Formula; Space group; Case; Method; Remark; Substitution energy [eV]
AlB2-type magnesium diboride; P6/mmm; magnesium-site arsenic, substituted fraction x = 1/18; r2SCAN+SOC; doubtful; 2.7
HfV6Ge6; P6/mmm; vanadium-site molybdenum, substituted fraction x = 1/18; WC; doubtful: it includes the strain energy of another functional's geometry; 0.6